First-principles data

Zn₂As₂O₇ in C2/c, no. 15, Eu dopant on a Zn site (EuZn), 8f (0.16, 0.32, 0.17) by r2SCAN with HSE06 band edges → number of unpaired electrons (q = +1) 6, number of unpaired electrons (q = 0) 7